Calculated properties

orthorhombic Sn₂PbSiO₈ (Cmmm, no. 65)
functional: PBEsol
formation enthalpy: -1.74 eV per atom